With PBEsol, we obtain for a Ge-for-Sn substitution (8-fold site) in tetragonal Sn5AgSr2 in #107 (on 1 of 20 sublattice sites) a density of states N(E) averaged over approximately EF ± 0.4 eV of 0.421 states/eV per atom.

Calculations on a Ga-for-Al substitution in tetragonal AlFe2Mn in #139 (on 1 of 8 sublattice sites) with r2SCAN (remark: doubtful: the moment doesn't fit the electron count, so bands are partly filled on this k-mesh) yield a net magnetic moment of the simulation cell (spin only) of 18.83 μ_B and a maximum site-projected spin moment of 3.359 μ_B.

Calculations on the (11-20) facet of trigonal Zn2TlCsSb2 in #164 (4.5-Å-thick slab) with vdW-DF3-opt1 (remark: doubtful: it includes the strain energy of another functional's geometry) yield a γ_surf of 0.43 J/m².

Calculations on a Sn-for-Sb substitution (site 1 of 3) in trigonal Al6P2AsSb3 in #156 (on 1 of 12 sublattice sites) with SOGGA (remark: doubtful: the moment doesn't fit the electron count, so bands are partly filled on this k-mesh) yield a net magnetic moment of the simulation cell (spin only) of 0.558 μ_B and a maximum site-projected spin moment of 0.106 μ_B.

Calculations on the (110) facet of cubic SnInZn in #216 (4.6-Å-thick slab) with r2SCAN+rVV10 yield a work function of 4.24 eV.

With PBEsol, we obtain for Te substituting for I in RbGeBr2I in P21/m (1 in 6) (remark: doubtful: the cells may differ in a second way, such as a distortion that only some of them made, so their differences needn't come from the stated change) an energy of substitution of 1.60 eV.

With PBEsol, we obtain for rhombohedral NbTa2Se3 in #155 a volume of 17.2 Å3/atom.

Calculations on a Co-for-Si substitution in FeSi-type RuSi (on 1 of 16 sublattice sites) with PBEsol+DMFT yield a max. long-lived d moment (PM state) of 1.131 μ_B and a largest instantaneous d-shell magnetic moment of 1.741 μ_B.

With SCAN+rVV10, we obtain for the (001) facet of cubic PoSe3 in #229 (8.8-Å-thick slab) a work function of 4.53 eV.

Calculations on the (001) facet of monoclinic AlCsSe2 in #15 (11.1-Å-thick slab) with SOGGA yield an EA of 2.52 eV.

Calculations on the (101) facet of tetragonal GaNi2Sc3 in #123 (12.0-Å-thick slab) with r2SCAN+rVV10 yield a work function of 3.73 eV.

With WC, we obtain for a Ru-for-Rh substitution in rhombohedral RhInSr3O6 in #167 (on 1 of 4 sublattice sites) a net magnetic moment of the simulation cell (spin only) of 1 μ_B and a maximum site-projected spin moment of 0.691 μ_B.

With PBEsol, we obtain for the (110) facet of tetragonal Al4Co5Fe in #123 (6.0-Å-thick slab) a work function of 4.93 eV.

Calculations on the (010) facet of monoclinic La3NTeSe in #11 (6.3-Å-thick slab) with r2SCAN yield a work function of 2.68 eV.

With PET-OMat-S (machine-learned potential), we obtain for Sb substituting for As (site 3 of 4) in In2Ga2Al3As7 in Cm (1 in 14) an energy of substitution of 0.70 eV.

Calculations on ZrTiVN4 in Cmc21 with PET-OMat-S (machine-learned potential) yield an elastic-constant Debye temperature TD of 750.5 K.

Calculations on a (100) surface slab of V5TaC4 (roughly 12 angstroms thick, using the ordered phase's crystallographic axes) with HISS+SOC yield a computed band gap Eg of 0.00 eV.

Calculations on a neutral H interstitial defect in pyrite-type PtP2 (phosphorus-rich, 24 atoms/cell) with PET-OMat-S+D3(BJ) (machine-learned potential) yield a defect formation energy of 1.46 eV.

With HSE06, we obtain for triclinic Zn2SiGeP3Sb in #1 an avg. distance from Ge to its 4 NNs of 2.412 Å.

Calculations on tetragonal Sn2CdBeAs4 in #121 with HSE06 (remark: doubtful: it includes the strain energy of another functional's geometry) yield a heat of formation of -0.22 eV/atom.

Calculations on a Bi-for-Ge substitution in hexagonal Ir2Mg4GeSi in #187 (on 1 of 4 sublattice sites) with MS-B86bl yield a density of states N(E) averaged over approximately EF ± 0.4 eV of 0.247 states/eV per atom.

With MACE-MPA-0 (machine-learned potential), we obtain for the (110) facet of tetragonal La5CS4 in #87 (19.3-Å-thick slab) a γ_surf of 0.70 J/m².

With r2SCAN+rVV10, we obtain for a Ni-for-Al substitution (site 1 of 5) in tetragonal Al7AuSr2 in #99 (on 1 of 28 sublattice sites) an energy of substitution of 0.08 eV.

Calculations on a Mn-for-Ir substitution (next to 1 Co and 6 La) in rhombohedral AuCoIr2La6 in #146 (on 1 of 6 sublattice sites) with r2SCAN yield an energy of substitution of 2.52 eV.